PbHgSe₂ in Pmc2₁ / MACE-MPA-0 (machine-learned potential) (remark: without LO-TO splitting) / ω_max(Γ) 160 cm⁻¹
ordered Hg₀.₂₅Zn₀.₇₅S in P-43m, P-43m configuration / GGA-PBEsol / V/N 20.7 Å³ per atom
Hg5ZnS2Te4 in P3m1 / Stillinger-Weber (force field) / V/N 29.6 Å³ per atom
V₃Te₄ in R-3 / r²SCAN / formation energy from the elements -0.38 eV atom⁻¹